1. La5Ag4Ga in P4/mmm: r²SCAN bulk modulus 54 GPa
2. tetragonal Pt₇InGe₂ (platinum indium germanide) in I4/mmm: r²SCAN bulk modulus 208 GPa
3. cubic AgAlCr₄Te₈ (silver aluminum chromium telluride) in F-43m: r2SCAN+rVV10 bulk modulus 59 GPa
4. Mg4In2Ga3 in C2/m: r²SCAN bulk modulus 50 GPa
5. monoclinic SrCu(TeO₃)₂ in C2/c: r²SCAN bulk modulus 49 GPa
6. zincospiroffite (Zn₂Te₃O₈): r²SCAN bulk modulus 47 GPa
7. hexagonal V₄CuGaC₂ (vanadium copper gallium carbide) in P-6m2: r²SCAN bulk modulus 191 GPa
8. orthorhombic Cu₂NiO₃ (copper nickel oxide) in Pmmn: r2SCAN+U bulk modulus 127 GPa
9. rhombohedral Cs₃PaPu₃Se₈ (cesium protactinium plutonium selenide) in R-3m: r2SCAN+rVV10 bulk modulus 32 GPa
10. PON in P1: r²SCAN bulk modulus 57 GPa; vs experiment: PON (cristobalite-type, I-42d): bulk modulus 83 GPa (298 K, nonhydrostatic compression, Birch-Murnaghan fit spanning a subtle transition at 12-20 GPa, synchrotron X-ray diffraction)
11. orthorhombic UCrB₄ (uranium chromium boride) in Pbam: r²SCAN bulk modulus 223 GPa
12. monoclinic LiYO2 in P21/c: r²SCAN bulk modulus 112 GPa
13. orthorhombic intermetallic La₂NiAu in Pmc2₁: r²SCAN bulk modulus 67 GPa
14. tetragonal CaIr₄Si₃ (calcium iridium silicide) in P4/mmm: r²SCAN bulk modulus 184 GPa
15. monoclinic Cu₂Si (copper silicide) in C2/c: r²SCAN bulk modulus 141 GPa
16. monoclinic BiSn₃Se₆ (bismuth tin selenide) in P2₁/m: r2SCAN+rVV10 bulk modulus 31 GPa
17. Zn3Ga12Al in P-1: r²SCAN bulk modulus 63 GPa
18. hexagonal CsMnI₃ (cesium manganese iodide) in P6₃/mmc: r2SCAN+U+rVV10 bulk modulus 16 GPa
19. YSc2HfRh4 in R-3m: r²SCAN bulk modulus 145 GPa
20. cubic SrCo₄As₁₂ (strontium cobalt arsenide) in Im-3: r²SCAN bulk modulus 114 GPa
21. tetragonal CrTiN (chromium titanium nitride) in P4/nmm: r²SCAN bulk modulus 189 GPa
22. cubic intermetallic Y₁₂Cu₆Ga in Im-3: r²SCAN bulk modulus 58 GPa
23. ZnInPS in R3m: r²SCAN bulk modulus 69 GPa
24. monoclinic ZnCrO₄ (zinc chromium oxide) in P2₁/c: r²SCAN bulk modulus 48 GPa